Relaxed structures from a DFT study of Ti on Al's site at the intrinsic stacking fault on (111) in AlN (F-43m)

They can include metastable forms, forms that only their symmetry keeps from distorting, and reference structures, such as a clean host or a free molecule. Many lattices were held, and may come from another functional. Learned potentials proposed many of the starting structures, and made any amorphous part.

A periodic cell with the fault and a point defect at one site (131 Al, 132 N and 1 Ti atoms, charge +1), relaxed in r2SCAN:
264
Lattice="9.2651 -5.3492 0 0 10.6984 0 0 0 27.6933" pbc="T T T"
Al 4.633 -2.675 0.022
Al 7.722 -2.675 0.022
Al 0.001 0 0.022
Al 3.089 0 0.022
Al 6.178 0 0.022
Al 1.545 2.674 0.022
Al 4.633 2.674 0.022
Al 7.722 2.674 0.022
Al 0.001 5.349 0.022
Al 3.089 5.349 0.022
Al 6.177 5.349 0.022
Al 1.545 8.023 0.022
N 4.633 -2.675 1.915
N 7.722 -2.675 1.915
N 0.001 0 1.916
N 3.089 0 1.916
N 6.177 0 1.916
N 1.545 2.674 1.916
N 4.633 2.674 1.916
N 7.722 2.674 1.916
N 0.001 5.349 1.915
N 3.089 5.349 1.916
N 6.177 5.349 1.915
N 1.545 8.023 1.915
Al 6.177 -3.566 2.54
Al 1.545 -0.892 2.54
Al 4.633 -0.892 2.54
Al 7.722 -0.892 2.54
Al 0.001 1.783 2.54
Al 3.089 1.783 2.541
Al 6.178 1.783 2.54
Al 1.545 4.457 2.54
Al 4.633 4.457 2.54
Al 7.722 4.457 2.54
Al 0.001 7.132 2.54
Al 3.089 7.132 2.54
N 6.177 -3.567 4.436
N 1.545 -0.892 4.436
N 4.633 -0.892 4.436
N 7.722 -0.892 4.436
N 0.001 1.783 4.436
N 3.089 1.783 4.437
N 6.177 1.783 4.437
N 1.545 4.457 4.436
N 4.633 4.457 4.436
N 7.721 4.457 4.436
N 0.001 7.132 4.436
N 3.089 7.132 4.436
Al 7.722 -4.458 5.056
Al 3.089 -1.783 5.057
Al 6.177 -1.784 5.056
Al 1.545 0.891 5.057
Al 4.633 0.891 5.057
Al 7.722 0.891 5.056
Al 0.001 3.566 5.057
Al 3.089 3.566 5.057
Al 6.177 3.566 5.057
Al 1.545 6.24 5.056
Al 4.633 6.24 5.056
Al 0.001 8.915 5.056
N 7.722 -4.458 6.955
N 3.089 -1.783 6.956
N 6.177 -1.783 6.955
N 1.545 0.891 6.957
N 4.633 0.891 6.957
N 7.722 0.891 6.955
N 0.002 3.565 6.956
N 3.089 3.565 6.957
N 6.177 3.565 6.956
N 1.545 6.24 6.955
N 4.634 6.24 6.955
N 0.001 8.915 6.955
Al 4.634 -2.676 7.571
Al 7.721 -2.675 7.571
Al 0.001 -0.001 7.572
Al 3.089 0 7.573
Al 6.178 -0.001 7.572
Al 1.545 2.674 7.573
Al 4.633 2.674 7.573
Al 7.722 2.674 7.571
Al 0.001 5.349 7.571
Al 3.089 5.349 7.572
Al 6.178 5.349 7.571
Al 1.545 8.023 7.571
N 7.72 -2.674 9.472
N 0.001 0 9.474
N 3.089 0 9.479
N 6.177 0 9.474
N 1.546 2.674 9.479
N 4.632 2.674 9.479
N 7.722 2.675 9.472
N -0.001 5.349 9.472
N 3.089 5.348 9.474
N 6.179 5.349 9.472
N 1.545 8.022 9.472
N 4.633 8.022 9.472
Al 6.177 -3.567 10.089
Al 9.262 -3.566 10.086
Al 4.635 -0.896 10.086
Al 7.721 -0.892 10.089
Al 3.089 1.783 10.089
Al 6.181 1.783 10.086
Al 1.542 4.46 10.085
Al 4.636 4.46 10.086
Al 7.722 4.457 10.089
Al 0.001 7.132 10.089
Al 3.089 7.131 10.089
Al 1.543 9.802 10.086
N 6.177 -3.567 11.99
N 9.261 -3.565 11.991
N 4.634 -0.896 11.992
N 7.721 -0.892 11.992
N 3.089 1.783 12.015
N 6.181 1.784 11.992
N 1.541 4.46 11.991
N 4.636 4.46 11.991
N 7.721 4.457 11.992
N 0 7.132 11.991
N 3.089 7.132 11.992
N 1.544 9.802 11.991
Al 6.181 -1.787 12.61
Al 9.263 -1.782 12.61
Al 1.529 0.882 12.578
Al 4.648 0.882 12.578
Al 7.726 0.889 12.61
Al 3.089 3.584 12.578
Al 6.18 3.567 12.61
Al 9.262 3.562 12.61
Al 1.544 6.245 12.61
Al 4.634 6.245 12.61
Al 7.716 6.239 12.61
Al 3.089 8.911 12.61
N 3.089 -1.781 14.502
N 6.183 -1.788 14.5
N 1.509 0.871 14.491
N 4.668 0.871 14.491
N 7.728 0.888 14.5
N 0.002 3.565 14.502
N 3.089 3.606 14.491
N 6.175 3.565 14.502
N 9.259 3.561 14.5
N 1.544 6.248 14.5
N 4.634 6.248 14.5
N 7.714 6.237 14.5
Al 6.177 -3.566 15.123
Al 9.227 -3.556 15.129
Al 4.643 -0.931 15.13
Al 7.72 -0.891 15.123
Ti 3.088 1.783 15.088
Al 6.215 1.793 15.13
Al 1.516 4.485 15.129
Al 4.661 4.485 15.129
Al 7.723 4.458 15.123
Al 0 7.132 15.123
Al 3.089 7.13 15.123
Al 1.534 9.768 15.13
N 6.177 -3.567 17.004
N 4.634 -0.893 17.005
N 7.722 -0.892 17.004
N -0.001 1.783 17.005
N 3.089 1.782 17
N 6.179 1.783 17.005
N 1.544 4.458 17.005
N 4.634 4.458 17.005
N 7.721 4.457 17.005
N 0 7.132 17.004
N 3.089 7.132 17.005
N 1.544 9.805 17.005
Al 6.182 -1.787 17.635
Al 9.262 -1.781 17.637
Al 1.515 0.874 17.645
Al 4.663 0.874 17.645
Al 7.727 0.889 17.635
Al 3.089 3.6 17.645
Al 6.181 3.568 17.637
Al 9.261 3.562 17.635
Al 1.544 6.247 17.635
Al 4.634 6.247 17.635
Al 7.716 6.238 17.635
Al 3.089 8.91 17.637
N 7.722 -4.458 19.519
N 3.089 -1.783 19.519
N 6.177 -1.783 19.52
N 1.546 0.892 19.518
N 4.632 0.892 19.518
N 7.721 0.891 19.519
N 0.001 3.565 19.519
N 3.089 3.564 19.518
N 6.177 3.566 19.519
N 1.545 6.24 19.519
N 4.633 6.24 19.519
N 0.001 8.915 19.52
Al 4.634 -2.675 20.158
Al 7.721 -2.675 20.158
Al 3.089 -0.003 20.159
Al 6.18 -0.002 20.16
Al 1.543 2.675 20.159
Al 4.636 2.675 20.159
Al 7.722 2.674 20.158
Al 0.001 5.349 20.158
Al 6.177 5.349 20.158
Al 9.263 5.347 20.16
Al 3.089 5.352 20.16
Al 1.544 8.023 20.158
N 4.633 -2.675 22.043
N 7.722 -2.675 22.043
N 0.001 0 22.043
N 3.089 0 22.042
N 6.177 0 22.043
N 1.545 2.674 22.042
N 4.633 2.674 22.042
N 7.722 2.674 22.043
N 0.001 5.349 22.043
N 3.089 5.348 22.043
N 6.178 5.349 22.043
N 1.545 8.023 22.043
Al 6.178 -3.566 22.679
Al 1.545 -0.892 22.679
Al 4.633 -0.892 22.679
Al 7.722 -0.892 22.679
Al 0.001 1.783 22.679
Al 3.089 1.783 22.679
Al 6.178 1.783 22.679
Al 1.545 4.457 22.679
Al 4.634 4.457 22.679
Al 7.722 4.457 22.679
Al 0.001 7.132 22.679
Al 3.089 7.132 22.679
N 6.178 -3.567 24.566
N 1.545 -0.892 24.566
N 4.633 -0.892 24.566
N 7.722 -0.892 24.566
N 0.001 1.783 24.566
N 3.089 1.782 24.566
N 6.177 1.783 24.566
N 1.545 4.457 24.566
N 4.633 4.457 24.566
N 7.722 4.457 24.566
N 0.001 7.132 24.566
N 3.089 7.132 24.566
Al 7.722 -4.458 25.197
Al 3.089 -1.784 25.198
Al 6.178 -1.784 25.198
Al 1.545 0.891 25.198
Al 4.633 0.891 25.198
Al 7.722 0.891 25.198
Al 0.001 3.566 25.198
Al 3.089 3.566 25.198
Al 6.178 3.566 25.198
Al 1.545 6.24 25.198
Al 4.633 6.24 25.198
Al 0.001 8.915 25.198
N 7.722 -4.458 27.087
N 3.089 -1.783 27.087
N 6.177 -1.783 27.087
N 1.545 0.891 27.087
N 4.633 0.891 27.087
N 7.722 0.891 27.087
N 0.001 3.566 27.087
N 3.089 3.566 27.087
N 6.178 3.566 27.087
N 1.545 6.24 27.087
N 4.633 6.24 27.087
N 0.001 8.915 27.087

A periodic cell with the fault and a point defect at one site (131 Al, 132 N and 1 Ti atoms, charge +1), relaxed in r2SCAN:
264
Lattice="9.2651 -5.3492 0 0 10.6984 0 0 0 27.6933" pbc="T T T"
Al 4.633 -2.675 0.018
Al 7.721 -2.674 0.018
Al 0.001 0 0.018
Al 3.089 0 0.018
Al 6.177 0 0.018
Al 1.545 2.675 0.018
Al 4.633 2.675 0.019
Al 7.721 2.675 0.019
Al 0.001 5.349 0.019
Al 3.089 5.349 0.019
Al 6.177 5.349 0.019
Al 1.545 8.024 0.019
N 4.633 -2.674 1.914
N 7.721 -2.675 1.915
N 0.001 0 1.915
N 3.089 0 1.914
N 6.177 0 1.915
N 1.545 2.675 1.915
N 4.633 2.675 1.915
N 7.722 2.675 1.915
N 0 5.349 1.915
N 3.089 5.349 1.915
N 6.177 5.349 1.915
N 1.545 8.024 1.915
Al 6.177 -3.566 2.535
Al 1.545 -0.891 2.535
Al 4.633 -0.891 2.535
Al 7.721 -0.891 2.535
Al 0 1.783 2.535
Al 3.089 1.783 2.535
Al 6.177 1.783 2.535
Al 1.545 4.458 2.535
Al 4.633 4.458 2.536
Al 7.722 4.458 2.535
Al 0.001 7.132 2.536
Al 3.089 7.132 2.535
N 6.177 -3.566 4.434
N 1.545 -0.891 4.434
N 4.633 -0.891 4.434
N 7.721 -0.891 4.434
N 0.001 1.783 4.434
N 3.089 1.783 4.434
N 6.177 1.783 4.434
N 1.544 4.457 4.434
N 4.633 4.458 4.435
N 7.722 4.458 4.434
N 0 7.132 4.434
N 3.089 7.132 4.434
Al 7.721 -4.457 5.051
Al 3.089 -1.783 5.051
Al 6.176 -1.783 5.051
Al 1.545 0.891 5.051
Al 4.633 0.892 5.051
Al 7.721 0.892 5.052
Al 0 3.566 5.051
Al 3.089 3.566 5.051
Al 6.178 3.567 5.051
Al 1.545 6.24 5.051
Al 4.633 6.241 5.052
Al 0.001 8.915 5.051
N 7.721 -4.457 6.953
N 3.088 -1.784 6.953
N 6.175 -1.782 6.952
N 1.545 0.892 6.954
N 4.633 0.893 6.953
N 7.721 0.892 6.953
N 0 3.566 6.953
N 3.09 3.566 6.953
N 6.179 3.567 6.952
N 1.545 6.238 6.952
N 4.633 6.241 6.953
N 0.001 8.915 6.953
Al 4.633 -2.675 7.568
Al 7.718 -2.672 7.563
Al 3.091 -0.001 7.561
Al 6.177 0.001 7.568
Al 1.545 2.677 7.561
Al 4.637 2.677 7.563
Al 7.722 2.674 7.568
Al 0 5.349 7.568
Al 3.09 5.349 7.568
Al 6.177 5.35 7.568
Al 9.264 5.348 7.561
Al 1.545 8.02 7.563
N 4.631 -2.674 9.471
N 7.717 -2.672 9.467
N 0.001 0 9.471
N 3.089 0 9.471
N 6.176 0.001 9.471
N 1.545 2.674 9.471
N 4.638 2.678 9.467
N 7.723 2.675 9.471
N 0 5.347 9.471
N 3.089 5.347 9.471
N 6.179 5.35 9.471
N 1.545 8.018 9.468
Al 9.257 -3.561 10.052
Al 4.637 -0.894 10.087
Al 7.719 -0.888 10.087
Al 3.097 1.788 10.051
Al 6.181 1.783 10.087
Al 9.264 1.78 10.087
Al 1.545 4.462 10.087
Al 4.635 4.461 10.087
Al 7.718 4.455 10.087
Al 3.091 7.129 10.087
Al 6.173 7.132 10.087
Al 1.545 9.797 10.051
N 6.173 -3.564 11.987
N 9.241 -3.552 11.98
N 4.632 -0.891 11.99
N 7.717 -0.889 11.987
N 3.113 1.797 11.98
N 6.182 1.786 11.987
N 1.545 4.456 11.99
N 4.638 4.46 11.987
N 7.723 4.458 11.99
N 0 7.127 11.987
N 3.089 7.127 11.987
N 1.545 9.779 11.98
Al 6.179 -1.785 12.62
Al 9.257 -1.747 12.627
Ti 1.544 0.892 12.616
Al 4.669 0.88 12.627
Al 7.721 0.891 12.619
Al 9.238 3.54 12.627
Al 3.097 3.603 12.627
Al 6.175 3.565 12.62
Al 1.545 6.243 12.62
Al 4.633 6.241 12.619
Al 7.686 6.23 12.627
Al 3.116 8.89 12.627
N 7.721 -4.458 14.502
N 3.089 -1.784 14.502
N 6.177 -1.783 14.501
N 1.545 0.891 14.522
N 4.634 0.891 14.502
N 7.721 0.891 14.5
N 0 3.566 14.502
N 3.089 3.566 14.502
N 6.178 3.566 14.501
N 1.545 6.24 14.501
N 4.633 6.241 14.5
N 0 8.914 14.502
Al 9.234 -3.548 15.149
Al 4.637 -0.894 15.134
Al 7.717 -0.888 15.132
Al 3.121 1.801 15.149
Al 6.183 1.785 15.132
Al 1.545 4.461 15.134
Al 4.638 4.462 15.132
Al 7.718 4.455 15.134
Al -0.001 7.125 15.132
Al 3.09 7.126 15.132
Al 6.171 7.134 15.132
Al 1.545 9.77 15.149
N 6.178 -3.567 17.008
N 1.545 -0.892 17.012
N 4.633 -0.892 17.009
N 7.722 -0.892 17.008
N 0.001 1.783 17.012
N 3.089 1.783 17.012
N 6.177 1.783 17.008
N 1.545 4.457 17.009
N 4.633 4.457 17.008
N 7.722 4.457 17.009
N 0.001 7.132 17.008
N 3.089 7.132 17.008
Al 3.093 -1.786 17.641
Al 6.178 -1.784 17.638
Al 1.545 0.891 17.642
Al 4.637 0.889 17.641
Al 7.721 0.891 17.637
Al 0.001 3.57 17.641
Al 3.089 3.57 17.641
Al 6.177 3.565 17.638
Al 9.262 3.564 17.641
Al 1.545 6.241 17.638
Al 4.633 6.241 17.637
Al 7.718 6.238 17.641
N 7.722 -4.458 19.524
N 3.089 -1.783 19.524
N 6.178 -1.783 19.522
N 1.545 0.891 19.524
N 4.633 0.891 19.524
N 7.722 0.891 19.522
N 0.001 3.566 19.524
N 3.089 3.566 19.524
N 6.177 3.566 19.522
N 1.545 6.241 19.522
N 4.633 6.24 19.522
N 0.001 8.915 19.524
Al 4.634 -2.675 20.159
Al 7.721 -2.675 20.159
Al 0 -0.001 20.16
Al 3.089 0 20.16
Al 6.178 -0.001 20.159
Al 1.545 2.675 20.16
Al 4.633 2.675 20.159
Al 7.721 2.674 20.159
Al 0.001 5.35 20.159
Al 3.089 5.35 20.159
Al 6.177 5.349 20.159
Al 1.545 8.023 20.159
N 4.633 -2.675 22.046
N 7.721 -2.675 22.046
N 0.001 0 22.047
N 3.089 0 22.047
N 6.177 0 22.046
N 1.545 2.674 22.047
N 4.633 2.675 22.046
N 7.722 2.674 22.046
N 0.001 5.349 22.046
N 3.089 5.349 22.046
N 6.177 5.349 22.046
N 1.545 8.024 22.046
Al 6.177 -3.566 22.678
Al 1.545 -0.892 22.679
Al 4.633 -0.892 22.678
Al 7.721 -0.892 22.678
Al 0 1.783 22.679
Al 3.089 1.783 22.679
Al 6.177 1.783 22.678
Al 1.545 4.458 22.678
Al 4.633 4.458 22.678
Al 7.721 4.457 22.678
Al 0.001 7.132 22.678
Al 3.089 7.132 22.678
N 6.177 -3.566 24.568
N 1.545 -0.891 24.568
N 4.633 -0.891 24.568
N 7.721 -0.892 24.568
N 0 1.783 24.568
N 3.089 1.783 24.568
N 6.177 1.783 24.568
N 1.545 4.458 24.568
N 4.633 4.458 24.568
N 7.722 4.458 24.568
N 0.001 7.132 24.568
N 3.089 7.132 24.568
Al 7.721 -4.458 25.195
Al 3.089 -1.783 25.195
Al 6.177 -1.783 25.195
Al 1.545 0.892 25.196
Al 4.633 0.892 25.195
Al 7.722 0.892 25.195
Al 0.001 3.566 25.195
Al 3.089 3.566 25.195
Al 6.177 3.566 25.195
Al 1.545 6.241 25.195
Al 4.633 6.241 25.195
Al 0.001 8.915 25.195
N 7.721 -4.458 27.088
N 3.089 -1.783 27.088
N 6.177 -1.783 27.088
N 1.545 0.892 27.088
N 4.633 0.892 27.088
N 7.721 0.892 27.088
N 0 3.566 27.088
N 3.089 3.566 27.088
N 6.177 3.566 27.088
N 1.545 6.241 27.088
N 4.633 6.241 27.087
N 0.001 8.915 27.088

A periodic cell with the fault and a point defect at one site (131 Al, 132 N and 1 Ti atoms, charge +1), relaxed in r2SCAN:
264
Lattice="9.2651 -5.3492 0 0 10.6984 0 0 0 27.6933" pbc="T T T"
Al 4.632 -2.675 0.024
Al 7.721 -2.675 0.024
Al 0 -0.001 0.024
Al 3.088 -0.001 0.024
Al 6.176 -0.001 0.024
Al 1.544 2.674 0.024
Al 4.632 2.674 0.024
Al 7.721 2.674 0.024
Al 0 5.349 0.024
Al 3.088 5.348 0.024
Al 6.177 5.348 0.024
Al 1.544 8.023 0.024
N 4.632 -2.675 1.915
N 7.721 -2.675 1.915
N 0 -0.001 1.915
N 3.088 -0.001 1.915
N 6.176 -0.001 1.915
N 1.544 2.674 1.915
N 4.632 2.674 1.915
N 7.72 2.674 1.915
N 0 5.349 1.914
N 3.088 5.349 1.915
N 6.176 5.348 1.915
N 1.544 8.024 1.915
Al 6.176 -3.567 2.543
Al 1.544 -0.892 2.543
Al 4.632 -0.892 2.543
Al 7.721 -0.892 2.543
Al 0 1.783 2.543
Al 3.088 1.783 2.543
Al 6.176 1.782 2.543
Al 1.544 4.457 2.543
Al 4.632 4.457 2.543
Al 7.72 4.457 2.543
Al 0 7.132 2.543
Al 3.088 7.132 2.543
N 6.177 -3.567 4.436
N 1.544 -0.892 4.436
N 4.633 -0.892 4.436
N 7.721 -0.892 4.436
N 0 1.783 4.436
N 3.088 1.783 4.436
N 6.176 1.782 4.436
N 1.544 4.458 4.436
N 4.632 4.457 4.436
N 7.72 4.457 4.436
N 0 7.132 4.436
N 3.088 7.132 4.436
Al 7.721 -4.458 5.061
Al 3.088 -1.783 5.061
Al 6.177 -1.784 5.06
Al 1.544 0.891 5.061
Al 4.632 0.891 5.061
Al 7.721 0.891 5.06
Al 0 3.566 5.061
Al 3.088 3.566 5.061
Al 6.176 3.565 5.06
Al 1.544 6.241 5.06
Al 4.632 6.24 5.06
Al 0 8.915 5.061
N 7.722 -4.459 6.957
N 3.089 -1.783 6.957
N 6.178 -1.784 6.957
N 1.545 0.891 6.958
N 4.633 0.89 6.957
N 7.721 0.891 6.956
N 0.001 3.565 6.957
N 3.088 3.565 6.957
N 6.177 3.565 6.957
N 1.545 6.241 6.957
N 4.633 6.24 6.956
N 0 8.915 6.957
Al 4.633 -2.675 7.576
Al 7.722 -2.676 7.578
Al 0.001 -0.001 7.579
Al 3.089 -0.001 7.579
Al 6.178 -0.001 7.576
Al 1.545 2.674 7.579
Al 4.633 2.674 7.578
Al 7.721 2.674 7.576
Al 0.001 5.349 7.576
Al 3.089 5.349 7.576
Al 6.177 5.348 7.576
Al 1.545 8.024 7.578
N 4.634 -2.675 9.476
N 7.723 -2.676 9.478
N 0.001 0 9.48
N 3.089 0 9.48
N 6.178 -0.001 9.476
N 1.545 2.673 9.48
N 4.632 2.673 9.478
N 7.722 2.674 9.476
N 0.001 5.349 9.476
N 3.089 5.349 9.476
N 6.178 5.349 9.476
N 1.545 8.024 9.478
Al 6.177 -3.567 10.093
Al 1.545 -0.892 10.098
Al 4.635 -0.893 10.094
Al 7.722 -0.892 10.094
Al 0.001 1.782 10.098
Al 3.089 1.782 10.098
Al 6.178 1.782 10.093
Al 1.545 4.458 10.094
Al 4.634 4.457 10.093
Al 7.721 4.456 10.094
Al 0.001 7.131 10.093
Al 3.09 7.131 10.093
N 6.178 -3.567 11.995
N 1.546 -0.892 12.006
N 4.635 -0.893 11.996
N 7.722 -0.891 11.996
N 0.002 1.782 12.006
N 3.089 1.782 12.006
N 6.179 1.783 11.995
N 1.546 4.459 11.996
N 4.634 4.457 11.996
N 7.721 4.456 11.996
N 0.001 7.131 11.995
N 3.09 7.131 11.995
Al 3.094 -1.787 12.61
Al 6.179 -1.784 12.613
Al 1.545 0.891 12.614
Al 4.639 0.889 12.61
Al 7.722 0.891 12.612
Al 0.001 3.571 12.61
Al 3.09 3.571 12.61
Al 6.177 3.565 12.613
Al 9.262 3.562 12.61
Al 1.546 6.242 12.613
Al 4.634 6.24 12.612
Al 7.717 6.238 12.61
N 3.094 -1.787 14.504
N 6.179 -1.784 14.505
N 1.546 0.891 14.527
N 4.639 0.889 14.504
N 7.722 0.891 14.503
N 0.001 3.571 14.504
N 3.09 3.571 14.504
N 6.178 3.565 14.505
N 9.262 3.562 14.504
N 1.546 6.24 14.505
N 4.634 6.24 14.503
N 7.717 6.238 14.504
Al 9.251 -3.558 15.076
Al 4.638 -0.894 15.112
Al 7.719 -0.889 15.113
Al 3.105 1.791 15.076
Al 6.183 1.784 15.113
Al 1.546 4.461 15.112
Al 4.638 4.46 15.113
Al 7.719 4.455 15.112
Al 0 7.126 15.112
Al 3.091 7.126 15.113
Al 6.173 7.133 15.113
Al 1.546 9.788 15.076
N 9.233 -3.548 16.992
N 4.632 -0.892 17.004
N 7.716 -0.889 17.003
N 3.123 1.801 16.992
N 6.184 1.785 17.003
N 1.546 4.455 17.004
N 4.639 4.461 17.003
N 7.723 4.457 17.004
N 0.001 7.124 17.002
N 3.09 7.124 17.002
N 6.171 7.134 17.003
N 1.545 9.768 16.992
Al 6.179 -1.785 17.624
Al 9.257 -1.746 17.631
Ti 1.545 0.891 17.589
Al 4.672 0.879 17.631
Al 7.722 0.89 17.625
Al 9.238 3.538 17.631
Al 3.099 3.603 17.631
Al 6.176 3.564 17.625
Al 1.545 6.242 17.625
Al 4.633 6.24 17.625
Al 7.684 6.228 17.631
Al 3.118 8.887 17.631
N 7.721 -4.458 19.514
N 6.177 -1.784 19.514
N 1.545 0.89 19.515
N 4.634 0.891 19.515
N 7.722 0.89 19.515
N 0 3.565 19.514
N 3.09 3.566 19.515
N 6.178 3.566 19.515
N 1.545 6.239 19.515
N 4.633 6.24 19.515
N 0 8.913 19.515
N 3.089 8.913 19.515
Al 7.717 -2.673 20.155
Al 3.116 -0.017 20.164
Al 6.183 -0.003 20.156
Al 1.545 2.704 20.164
Al 4.637 2.676 20.154
Al 7.717 2.669 20.155
Al 6.172 5.346 20.155
Al 9.239 5.333 20.164
Al -0.001 5.354 20.156
Al 3.09 5.354 20.156
Al 1.545 8.018 20.155
Al 4.638 8.019 20.156
N 4.632 -2.675 22.04
N 7.721 -2.676 22.038
N 0.001 -0.001 22.039
N 3.087 -0.001 22.039
N 6.176 -0.001 22.04
N 1.544 2.672 22.039
N 4.633 2.673 22.038
N 7.721 2.674 22.04
N 0 5.347 22.04
N 3.088 5.347 22.04
N 6.177 5.348 22.04
N 1.544 8.023 22.038
Al 9.263 -3.566 22.679
Al 4.635 -0.894 22.68
Al 7.721 -0.892 22.678
Al 3.091 1.783 22.679
Al 6.177 1.782 22.678
Al 1.544 4.46 22.68
Al 4.633 4.457 22.678
Al 7.718 4.455 22.68
Al 0 7.131 22.678
Al 3.088 7.131 22.678
Al 6.176 7.131 22.678
Al 1.544 9.803 22.679
N 6.176 -3.567 24.563
N 1.544 -0.892 24.563
N 4.632 -0.892 24.564
N 7.72 -0.893 24.563
N 0 1.782 24.562
N 3.088 1.782 24.562
N 6.176 1.782 24.563
N 1.544 4.456 24.564
N 4.633 4.457 24.563
N 7.721 4.457 24.564
N 0 7.131 24.563
N 3.088 7.131 24.563
Al 7.72 -4.458 25.199
Al 6.176 -1.784 25.199
Al 1.544 0.891 25.198
Al 4.632 0.891 25.198
Al 7.721 0.891 25.198
Al -0.001 3.565 25.198
Al 3.089 3.565 25.199
Al 6.176 3.565 25.199
Al 1.544 6.24 25.199
Al 4.632 6.24 25.198
Al 0 8.914 25.199
Al 3.088 8.914 25.199
N 7.721 -4.458 27.086
N 3.088 -1.784 27.086
N 6.177 -1.784 27.086
N 1.544 0.891 27.085
N 4.632 0.891 27.085
N 7.721 0.891 27.086
N 0 3.565 27.085
N 3.088 3.565 27.086
N 6.177 3.565 27.086
N 1.544 6.24 27.086
N 4.632 6.24 27.086
N 0 8.915 27.086
